First-principles data

| crystal | case | method | remark | +1/0 CTL referenced to the VBM of amorphous La₂O₃ [eV] |
|---|---|---|---|---|
| interstitial H near the interface of amorphous La2O3 on amorphous SiO2 | 1.6 Å into the amorphous La2O3 from interface 2, bonded to 1 La + 1 O at charge +1, bonded to 3 La at charge -1 | r2SCAN | one site in one model; one charge is only metastable; the H stays a proton, with its electrons on the stack's own atoms; the same calculation in HSE06 missed its lab check | 3.77 |